Computed values

At the PBE level, PbSbS2Br [C2/m] (+2% uniaxial strain along [100]) shows an electron band mass of 0.32 m_e.
According to PBEsol+U, Ti<sub>2</sub>LaKO<sub>6</sub> [Fm-3m] has an electron band mass of 0.61 m_e.
According to r²SCAN, Hf<sub>2</sub>BiKO<sub>6</sub> [Pmm2] has an electron band mass of 1.24 m_e.
According to PBE+D3(BJ), 3R-tungsten disulfide [R3m] (ε<sub>biax</sub> = -3.6% in the (0001) plane) has an electron band mass of 0.43 m_e.